First-principles data

With RPBE//rev-vdW-DF2, we obtain for atomic H adsorbed on Si-terminated tetragonal MoSi2(112) precovered with 1.6 N(CH3)2 per nm² (1.24 nm² cell) (remark: the same calculation in rev-vdW-DF2 missed its lab check on clean surfaces) a formation energy referenced to gas-phase H2 of -0.40 eV and an E_ads − E_ads(clean surface), positive if weaker of 0.08 eV. With HISS, we obtain for interstitial H atom in the vicinity of the a-HfO2/a-In3GaZn2O8 interface (3.0 Å into the amorphous In3GaZn2O8 from interface 1, bonded to 1 O at charge +1, bonded to 1 Hf + 1 Zn at charge -1, Fermi level at the VBM of amorphous In3GaZn2O8, against H2 molecules) (remark: one site in one model; not checked against measurements) a formation energy (q = +1) of -3.51 eV and a formation energy (q = 0) of 2.39 eV.